First-principles data

## Te4AsP3Cl4 (P3m1)
HISS+SOC results
remark: doubtful: it includes the strain energy of another functional's geometry
excess enthalpy over a mechanical mixture of P3m1 TeAsCl and P3m1 TePCl: -29.75 meV/atom

## Te2AsPCl2 (Pm)
LDA results
excess enthalpy over a mechanical mixture of P3m1 TeAsCl and P3m1 TePCl: 0.905 meV/atom